{"formula": "Pt", "sg": "Fm-3m", "case": "kink in the A step (close-packed, with a square microfacet) on the (111) surface, unreconstructed, from the vicinal (15 13 23) surface with kinks 12.5 Å apart and terraces 9.1 Å wide", "xc": "PBEsol", "lowering of the kink energy by relaxation [meV]": 126}
{"formula": "hydroxylated hexagonal La2O3(0001), with 10.0 OH per nm²", "case": "C atom (in C7H12HfNO; bonded to 3 H and N; one of 2 alike) of the adsorbed product of the step O-Hf(C5H5)(NMe2)2* + H2O → O-Hf(C5H5)(NMe2)(OH)* + HNMe2 (earlier: HfCp(NMe2)3 binds at O-H and loses NMe2 as HNMe2), coverage 0.83 per nm²", "xc": "r²SCAN ΔSCF on r²SCAN+rVV10 geometries", "remark": "not checked against measurements; one of several forms of this termination; the surface is metastable, as it has a lower form; the product may have lower forms; a little less sure, as it converged slowly", "core-level C 1s binding-energy shift (relative to C bonded to 3 H and N in gaseous HfCp(NMe2)3) [eV]": -1.50, "final-state (screening) part of the C 1s shift (relative to C bonded to 3 H and N in gaseous HfCp(NMe2)3) [eV]": -0.97}
{"formula": "polar orthorhombic (Pca21) ZrO2 with Lu on 6.25% of the cation sites and compensating vacancies on 1.56% of the O sites", "case": "clamped to the polar phase's (111) plane at +2% biaxial strain, in its own lowest orientation, one quasi-random Zr30Lu2O63 cell", "xc": "HSE06 on r²SCAN+rVV10 geometries", "remark": "not checked against measurements", "energy relative to the polar Pca21 film [meV per formula unit]": 0.0}
{"formula": "SiI3N(C(CH3)(NCH3))(CH3)* on CoSi2(110) (Co/Si termination)", "xc": "detailed balance with unit sticking on rev-vdW-DF2", "remark": "this method missed its lab check on binding energies; a lower, chelated state may have been missed; some starts fell apart, so it may be short-lived", "log10 of the desorption rate constant in s⁻¹ (200 °C)": 10.9, "log10 of the desorption rate constant in s⁻¹ (300 °C)": 12.7, "log10 of the desorption rate constant in s⁻¹ (400 °C)": 13.9}
{"formula": "BP on MoSSe (Se-Mo-S from the bottom) in AbA Ca stacking", "case": "bottom-up stacking notation, uppercase anions, strained into a commensurate 1×1 cell", "xc": "r²SCAN+rVV10", "remark": "not checked against measurements", "energy relative to AbA Bc stacking [meV per unit cell]": 34.34, "interlayer spacing between the facing atomic planes [Å]": 3.595, "electrostatic potential step (vacuum above minus below) [mV]": -562.7, "interlayer breathing mode of rigid layers [cm-1]": 49.9, "electron transfer from the lower layer to the upper [×10¹² cm⁻²]": -6.98}
{"formula": "β-gallium oxide", "sg": "C2/m", "case": "Fe(Ga)-Be(Ga), charge -1, spin 5/2, on the Ga site with 4 O at a mean 1.84 Å and the Ga site with 6 O at a mean 2.00 Å, about C1 symmetry, nucleus: Ga with 6 O at 1.92 to 2.18 Å, 2.94 Å from the atom with the most spin", "xc": "r²SCAN on HSE06 geometries", "quadrupole coupling eQVzz/h of ⁶⁹Ga [MHz]": 10.4, "net spin on the atom (in its Voronoi cell) [electrons]": 0.003}
{"formula": "zircon-type hafnium silicate", "case": "V(O)-F(O), in the q = +3 charge state", "xc": "r2SCAN", "Bader charge of O (one atom 3.2 Å from the defect's centre, the higher in value of 2 sorts there) [e]": -1.47, "Bader charge of O (mean over 2 atoms 3.3 Å from the defect's centre) [e]": -1.48, "Bader charge of O (one atom 3.5 Å from the defect's centre) [e]": -1.47, "Bader charge of Si (mean over 2 atoms 3.6 Å from the defect's centre) [e]": 3.19, "Bader charge of Hf (one atom 3.6 Å from the defect's centre) [e]": 2.76, "Bader charge of Hf (one atom 3.8 Å from the defect's centre) [e]": 2.71}
{"formula": "TiAlN2", "sg": "I41/amd", "case": "He trapped at a vacancy of Ti, He next to 6 N, one Al atom moved from its own site to a site of Ti", "xc": "r2SCAN", "Bader charge of He [e]": -0.06, "Bader volume of He [Å³]": 4.7}
{"formula": "wurtzite AlN", "sg": "P63mc", "case": "Sc on Al's site next to Ti on Al's site, charge 0, spin 1/2, about Cs symmetry, nucleus: Ti with 4 N at 1.96 to 2.04 Å, part of the defect and with the most spin", "xc": "HSE06", "net spin on the atom (in its Voronoi cell) [electrons]": 0.835, "net s spin on the atom (in its PAW sphere) [electrons]": 0.007, "net p spin on the atom (in its PAW sphere) [electrons]": 0.005, "net d spin on the atom (in its PAW sphere) [electrons]": 0.790}
{"formula": "Ti diffusion along the coincidence interface of Cu(111) with N-terminated TiN(111)", "case": "matched at 4:3 surface cells, rotated by 30°, TiN strained by -2.4% and -2.4%", "xc": "RPBE", "remark": "the same calculation in r2SCAN missed its lab check; an idealized interface", "energy of the substitutional Ti above the most stable state of Ti there [eV]": 0.11, "energy of the pair of substitutional Ti and a vacancy on Cu sites above the most stable state of Ti there [eV]": 0.00}
{"formula": "amorphous Ga-Zn-O with Ga:Zn = 1:5", "case": "O atom (bonded to 4 Zn; 3.19 Å from the defect) at interstitial H (charge +1; as a hydroxyl; nearest metals Zn at 2.4 Å, Ga at 2.5 Å, Zn at 2.6 Å, Zn at 2.6 Å and Zn at 2.8 Å)", "xc": "HSE06 on r²SCAN geometries", "remark": "such values missed their lab check; a learned potential made the glass; includes a lasting rearrangement of the glass", "quadrupole coupling C_Q of ¹⁷O [MHz]": 2.75}
{"formula": "amorphous In-Ga-Zn oxide (In:Ga:Zn = 3:1:1)", "case": "In atom (with a share of the trapped electrons; neighbours O at 2.11, 2.27 and 2.28 Å; nearest metal In at 2.94 Å; 2.64 Å from the defect) at an O vacancy holding one H (charge -1; as H on metal; the missing O was bonded to 2 In and 2 Zn; nearest metals Zn at 1.7 Å, In at 2.2 Å, Zn at 2.3 Å, In at 2.6 Å and Zn at 3.7 Å)", "xc": "HSE06 on r²SCAN geometries", "remark": "such values missed their lab check, which had only other elements; a learned potential made the glass; it may ionize in a larger cell; metals trap two of the electrons, and in HSE06 such forms are almost never as stable as charge +1; the sign means little, as η is near 1", "quadrupole coupling C_Q of ¹¹⁵In [MHz]": -258, "field-gradient asymmetry η": 0.99}